First-principles data

Task: estimate the r2SCAN+SOC + Boltzmann transport with a constant mean free path result for Li2AuIn [F-43m] (r2SCAN structure) (remark: the same calculation in r2SCAN missed its lab check).
Answer: low-field Hall coefficient R0 at T = 295 K 0.652 ×10⁻¹⁰ m³/C

Q: What does r2SCAN + Boltzmann transport with electron-phonon scattering give for Ag [Fm-3m] (remark: this method missed its lab check on Hall coefficients for a constant mean free path)?
A: The low-field Hall coefficient R0 at T = 295 K is -0.853 ×10⁻¹⁰ m³/C and the lattice-scattering-limited Hall mobility at 295 K is 49 cm² V⁻¹ s⁻¹.

Task: estimate the HSE06 + Boltzmann transport with a constant relaxation time result for InNbS2 [P-6m2] (r2SCAN structure) (remark: the same calculation in r2SCAN missed its lab check on Hall coefficients for a constant mean free path).
Answer: ordinary RH (B ∥ a, B → 0, 295 K) 2.64 ×10⁻¹⁰ m³/C, low-field ordinary Hall coeff. (295 K, B ∥ c, n-type negative) 1.33 ×10⁻¹⁰ m³/C and direction-averaged ordinary low-field Hall coefficient RH at 295 K (negative for electrons) 2.21 ×10⁻¹⁰ m³/C

Task: estimate the PBEsol + Boltzmann transport with electron-phonon scattering result for Ru2NbAl [Fm-3m] (remark: the same calculation in r2SCAN missed its lab check on Hall coefficients for a constant mean free path; it has a gap, or nearly one, in some functional, so may be no metal).
Answer: low-field Hall coefficient R0 at T = 295 K -14.1 ×10⁻¹⁰ m³/C and lattice-scattering-limited Hall mobility at 295 K 52 cm² V⁻¹ s⁻¹

Task: estimate the PBEsol + Boltzmann transport with a constant relaxation time result for Nb7Ru6B8 [P6/m] (r2SCAN structure) (remark: the same calculation in r2SCAN missed its lab check on Hall coefficients for a constant mean free path; a component's sign depends on the scattering that is assumed; so anisotropic that a polycrystal's value can lie far from the mean).
Answer: ordinary RH (B ∥ a, B → 0, 295 K) -2.10 ×10⁻¹⁰ m³/C, low-field ordinary Hall coeff. (295 K, B ∥ c, n-type negative) -44.0 ×10⁻¹⁰ m³/C and direction-averaged ordinary low-field Hall coefficient RH at 295 K (negative for electrons) -16.1 ×10⁻¹⁰ m³/C

Q: What does HSE06 + Boltzmann transport with a constant mean free path give for WY₃B₇ [Cmcm] (r2SCAN structure, axes a < c < b) (remark: the same calculation in r2SCAN missed its lab check)?
A: The ordinary RH (B ∥ a, B → 0, 295 K) is -34.4 ×10⁻¹⁰ m³/C, the ordinary RH at 295 K (H ∥ b, low-field limit, negative if electron-like) is -71.3 ×10⁻¹⁰ m³/C, the low-field ordinary Hall coeff. (295 K, B ∥ c, n-type negative) is -8.92 ×10⁻¹⁰ m³/C and the direction-averaged ordinary low-field Hall coefficient RH at 295 K (negative for electrons) is -38.2 ×10⁻¹⁰ m³/C.

Task: estimate the PBEsol + Boltzmann transport with a constant mean free path result for CuCa [P2₁/m] (r2SCAN structure, axes b < a < c) (remark: the same calculation in r2SCAN missed its lab check; so anisotropic that a polycrystal's value can lie far from the mean).
Answer: direction-averaged ordinary low-field Hall coefficient RH at 295 K (negative for electrons) -3.46 ×10⁻¹⁰ m³/C

Task: estimate the PBEsol + Boltzmann transport with a constant relaxation time result for IrTa [Pmma] (r2SCAN structure, axes b < c < a) (remark: the same calculation in r2SCAN missed its lab check on Hall coefficients for a constant mean free path; a component's sign depends on the scattering that is assumed).
Answer: ordinary RH (B ∥ a, B → 0, 295 K) 0.908 ×10⁻¹⁰ m³/C, ordinary RH at 295 K (H ∥ b, low-field limit, negative if electron-like) 1.25 ×10⁻¹⁰ m³/C, low-field ordinary Hall coeff. (295 K, B ∥ c, n-type negative) 0.893 ×10⁻¹⁰ m³/C and direction-averaged ordinary low-field Hall coefficient RH at 295 K (negative for electrons) 1.02 ×10⁻¹⁰ m³/C

Q: What does r2SCAN+SOC + Boltzmann transport with a constant relaxation time give for Ni₄ScAs₂ [P4₂/mnm] (r2SCAN structure) (remark: the same calculation in r2SCAN missed its lab check on Hall coefficients for a constant mean free path; the mean Hall coefficient's sign depends on the scattering that is assumed; so anisotropic that a polycrystal's value can lie far from the mean)?
A: The ordinary RH (B ∥ a, B → 0, 295 K) is 1.02 ×10⁻¹⁰ m³/C, the low-field ordinary Hall coeff. (295 K, B ∥ c, n-type negative) is 5.18 ×10⁻¹⁰ m³/C and the direction-averaged ordinary low-field Hall coefficient RH at 295 K (negative for electrons) is 2.40 ×10⁻¹⁰ m³/C.

Task: estimate the r2SCAN + Boltzmann transport with electron-phonon scattering result for B2 FeTi (remark: this method missed its lab check on Hall coefficients for a constant mean free path).
Answer: low-field Hall coefficient R0 at T = 295 K 13.6 ×10⁻¹⁰ m³/C and lattice-scattering-limited Hall mobility at 295 K 200 cm² V⁻¹ s⁻¹

Q: What does LAK + Boltzmann transport with a constant relaxation time give for InIrLi₂ [F4̄3m] (r2SCAN structure) (remark: the same calculation in r2SCAN missed its lab check on Hall coefficients for a constant mean free path; the mean Hall coefficient's sign depends on the scattering that is assumed)?
A: The low-field Hall coefficient R0 at T = 295 K is 0.501 ×10⁻¹⁰ m³/C.

Q: What does PBEsol + Boltzmann transport with a constant relaxation time give for Al₄Li₉ [C2/m] (r2SCAN structure, axes b < c < a) (remark: the same calculation in r2SCAN missed its lab check on Hall coefficients for a constant mean free path; a component's sign depends on the scattering that is assumed)?
A: The direction-averaged ordinary low-field Hall coefficient RH at 295 K (negative for electrons) is -0.232 ×10⁻¹⁰ m³/C.

Task: estimate the LAK + Boltzmann transport with a constant relaxation time result for fluorite-type Al₂Pt (r2SCAN structure) (remark: the same calculation in r2SCAN missed its lab check on Hall coefficients for a constant mean free path).
Answer: low-field Hall coefficient R0 at T = 295 K 1.03 ×10⁻¹⁰ m³/C

Task: estimate the r2SCAN+SOC + Boltzmann transport with a constant relaxation time result for CrB-type NbB (r2SCAN structure, axes c < a < b) (remark: the same calculation in r2SCAN missed its lab check on Hall coefficients for a constant mean free path).
Answer: ordinary RH (B ∥ a, B → 0, 295 K) -4.80 ×10⁻¹⁰ m³/C, ordinary RH at 295 K (H ∥ b, low-field limit, negative if electron-like) -3.95 ×10⁻¹⁰ m³/C, low-field ordinary Hall coeff. (295 K, B ∥ c, n-type negative) -8.79 ×10⁻¹⁰ m³/C and direction-averaged ordinary low-field Hall coefficient RH at 295 K (negative for electrons) -5.85 ×10⁻¹⁰ m³/C

Q: What does RPBE + Boltzmann transport with electron-phonon scattering give for fluorite-type LaH2 [Fm-3m] (remark: the same calculation in r2SCAN missed its lab check on Hall coefficients for a constant mean free path; may not be converged)?
A: The low-field Hall coefficient R0 at T = 295 K is -0.080 ×10⁻¹⁰ m³/C and the lattice-scattering-limited Hall mobility at 295 K is 0.41 cm² V⁻¹ s⁻¹.

Q: What does r2SCAN+SOC + Boltzmann transport with a constant mean free path give for Sn₂Au₄K [I4̄c2] (r2SCAN structure) (remark: the same calculation in r2SCAN missed its lab check)?
A: The ordinary RH (B ∥ a, B → 0, 295 K) is -3.69 ×10⁻¹⁰ m³/C, the low-field ordinary Hall coeff. (295 K, B ∥ c, n-type negative) is 9.38 ×10⁻¹⁰ m³/C and the direction-averaged ordinary low-field Hall coefficient RH at 295 K (negative for electrons) is 0.668 ×10⁻¹⁰ m³/C.

Task: estimate the PBEsol + Boltzmann transport with a constant mean free path result for In₂PtCa [Cmcm] (r2SCAN structure, axes a < c < b) (remark: the same calculation in r2SCAN missed its lab check).
Answer: ordinary RH (B ∥ a, B → 0, 295 K) -0.484 ×10⁻¹⁰ m³/C, ordinary RH at 295 K (H ∥ b, low-field limit, negative if electron-like) 2.35 ×10⁻¹⁰ m³/C, low-field ordinary Hall coeff. (295 K, B ∥ c, n-type negative) -1.65 ×10⁻¹⁰ m³/C and direction-averaged ordinary low-field Hall coefficient RH at 295 K (negative for electrons) 0.073 ×10⁻¹⁰ m³/C

Q: What does r2SCAN + Boltzmann transport with a constant relaxation time give for Pd₂SrAs₂ [I4/mmm] (r2SCAN structure) (remark: this method missed its lab check on Hall coefficients for a constant mean free path; a component's sign depends on the scattering that is assumed)?
A: The ordinary RH (B ∥ a, B → 0, 295 K) is 0.116 ×10⁻¹⁰ m³/C, the low-field ordinary Hall coeff. (295 K, B ∥ c, n-type negative) is -0.764 ×10⁻¹⁰ m³/C and the direction-averaged ordinary low-field Hall coefficient RH at 295 K (negative for electrons) is -0.177 ×10⁻¹⁰ m³/C.

Task: estimate the HSE06 + Boltzmann transport with a constant relaxation time result for Sn₅La₃ [Cmcm] (r2SCAN structure, axes b < a < c) (remark: the same calculation in r2SCAN missed its lab check on Hall coefficients for a constant mean free path).
Answer: ordinary RH (B ∥ a, B → 0, 295 K) -8.09 ×10⁻¹⁰ m³/C, ordinary RH at 295 K (H ∥ b, low-field limit, negative if electron-like) -14.5 ×10⁻¹⁰ m³/C, low-field ordinary Hall coeff. (295 K, B ∥ c, n-type negative) -6.31 ×10⁻¹⁰ m³/C and direction-averaged ordinary low-field Hall coefficient RH at 295 K (negative for electrons) -9.62 ×10⁻¹⁰ m³/C

Task: estimate the r2SCAN + Boltzmann transport with a constant relaxation time result for Ti₂P [P6̄2m] (r2SCAN structure) (remark: this method missed its lab check on Hall coefficients for a constant mean free path).
Answer: ordinary RH (B ∥ a, B → 0, 295 K) -1.57 ×10⁻¹⁰ m³/C, low-field ordinary Hall coeff. (295 K, B ∥ c, n-type negative) -2.31 ×10⁻¹⁰ m³/C and direction-averaged ordinary low-field Hall coefficient RH at 295 K (negative for electrons) -1.82 ×10⁻¹⁰ m³/C

Q: What does r2SCAN+SOC + Boltzmann transport with a constant relaxation time give for Nb2SnC MAX phase [P63/mmc] (r2SCAN structure) (remark: the same calculation in r2SCAN missed its lab check on Hall coefficients for a constant mean free path; a component's sign depends on the scattering that is assumed)?
A: The ordinary RH (B ∥ a, B → 0, 295 K) is -3.48 ×10⁻¹⁰ m³/C, the low-field ordinary Hall coeff. (295 K, B ∥ c, n-type negative) is -0.234 ×10⁻¹⁰ m³/C and the direction-averaged ordinary low-field Hall coefficient RH at 295 K (negative for electrons) is -2.40 ×10⁻¹⁰ m³/C.

Q: What does LAK + Boltzmann transport with a constant relaxation time give for InPd₅P [P4/mmm] (r2SCAN structure) (remark: the same calculation in r2SCAN missed its lab check on Hall coefficients for a constant mean free path; a component's sign depends on the scattering that is assumed)?
A: The ordinary RH (B ∥ a, B → 0, 295 K) is 2.11 ×10⁻¹⁰ m³/C, the low-field ordinary Hall coeff. (295 K, B ∥ c, n-type negative) is 3.82 ×10⁻¹⁰ m³/C and the direction-averaged ordinary low-field Hall coefficient RH at 295 K (negative for electrons) is 2.68 ×10⁻¹⁰ m³/C.

Task: estimate the r2SCAN+SOC + Boltzmann transport with a constant relaxation time result for Sc2RuSi2 [C2/m] (r2SCAN structure, axes b < c < a) (remark: the same calculation in r2SCAN missed its lab check on Hall coefficients for a constant mean free path; a component's sign depends on the scattering that is assumed; so anisotropic that a polycrystal's value can lie far from the mean).
Answer: direction-averaged ordinary low-field Hall coefficient RH at 295 K (negative for electrons) 6.93 ×10⁻¹⁰ m³/C

Q: What does r2SCAN + Boltzmann transport with electron-phonon scattering give for PdLa [Cmcm] (axes a < c < b) (remark: this method missed its lab check on Hall coefficients for a constant mean free path)?
A: The ordinary RH (B ∥ a, B → 0, 295 K) is -1.46 ×10⁻¹⁰ m³/C, the ordinary RH at 295 K (H ∥ b, low-field limit, negative if electron-like) is 1.12 ×10⁻¹⁰ m³/C, the low-field ordinary Hall coeff. (295 K, B ∥ c, n-type negative) is -0.380 ×10⁻¹⁰ m³/C, the direction-averaged ordinary low-field Hall coefficient RH at 295 K (negative for electrons) is -0.242 ×10⁻¹⁰ m³/C and the Hall mobility μH limited by electron-phonon scattering (T = 295 K, from orientationally averaged quantities) is 1.1 cm² V⁻¹ s⁻¹.

Q: What does r2SCAN + Boltzmann transport with a constant relaxation time give for cubic Laves phase Al2La [Fd-3m] (r2SCAN structure) (remark: this method missed its lab check on Hall coefficients for a constant mean free path)?
A: The low-field Hall coefficient R0 at T = 295 K is 3.35 ×10⁻¹⁰ m³/C.

Q: What does PBEsol + Boltzmann transport with a constant relaxation time give for PtCaSi [P2₁3] (r2SCAN structure) (remark: the same calculation in r2SCAN missed its lab check on Hall coefficients for a constant mean free path)?
A: The low-field Hall coefficient R0 at T = 295 K is 11.6 ×10⁻¹⁰ m³/C.

Task: estimate the HSE06 + Boltzmann transport with a constant mean free path result for Re₇B₃ [P6₃mc] (r2SCAN structure) (remark: the same calculation in r2SCAN missed its lab check; a component's sign depends on the scattering that is assumed).
Answer: ordinary RH (B ∥ a, B → 0, 295 K) -0.305 ×10⁻¹⁰ m³/C, low-field ordinary Hall coeff. (295 K, B ∥ c, n-type negative) -2.01 ×10⁻¹⁰ m³/C and direction-averaged ordinary low-field Hall coefficient RH at 295 K (negative for electrons) -0.873 ×10⁻¹⁰ m³/C

Q: What does r2SCAN + Boltzmann transport with a constant mean free path give for B2 YAu [Pm-3m] (r2SCAN structure) (remark: this method missed its lab check; the bands' parts of the mean Hall coefficient nearly cancel, so unequal scattering could change even its sign)?
A: The low-field Hall coefficient R0 at T = 295 K is 0.675 ×10⁻¹⁰ m³/C.

Q: What does LAK + Boltzmann transport with a constant relaxation time give for Rh5Si3 [Pbam] (r2SCAN structure, axes c < a < b) (remark: the same calculation in r2SCAN missed its lab check on Hall coefficients for a constant mean free path)?
A: The ordinary RH (B ∥ a, B → 0, 295 K) is 1.13 ×10⁻¹⁰ m³/C, the ordinary RH at 295 K (H ∥ b, low-field limit, negative if electron-like) is 1.83 ×10⁻¹⁰ m³/C, the low-field ordinary Hall coeff. (295 K, B ∥ c, n-type negative) is 0.356 ×10⁻¹⁰ m³/C and the direction-averaged ordinary low-field Hall coefficient RH at 295 K (negative for electrons) is 1.10 ×10⁻¹⁰ m³/C.

Q: What does PBEsol + Boltzmann transport with a constant relaxation time give for RuLaSi₂ [P2₁/m] (r2SCAN structure, axes b < a < c) (remark: the same calculation in r2SCAN missed its lab check on Hall coefficients for a constant mean free path; a component's sign depends on the scattering that is assumed)?
A: The direction-averaged ordinary low-field Hall coefficient RH at 295 K (negative for electrons) is 1.37 ×10⁻¹⁰ m³/C.

Task: estimate the PBEsol + Boltzmann transport with a constant relaxation time result for Mo2IrB2 [Pnnm] (r2SCAN structure, axes c < a < b) (remark: the same calculation in r2SCAN missed its lab check on Hall coefficients for a constant mean free path; the mean Hall coefficient's sign depends on the scattering that is assumed).
Answer: ordinary RH (B ∥ a, B → 0, 295 K) -2.57 ×10⁻¹⁰ m³/C, ordinary RH at 295 K (H ∥ b, low-field limit, negative if electron-like) -5.41 ×10⁻¹⁰ m³/C, low-field ordinary Hall coeff. (295 K, B ∥ c, n-type negative) 2.30 ×10⁻¹⁰ m³/C and direction-averaged ordinary low-field Hall coefficient RH at 295 K (negative for electrons) -1.89 ×10⁻¹⁰ m³/C

Q: What does HSE06 + Boltzmann transport with a constant relaxation time give for GaIrLi₂ [F4̄3m] (r2SCAN structure) (remark: the same calculation in r2SCAN missed its lab check on Hall coefficients for a constant mean free path; the mean Hall coefficient's sign depends on the scattering that is assumed)?
A: The low-field Hall coefficient R0 at T = 295 K is 0.228 ×10⁻¹⁰ m³/C.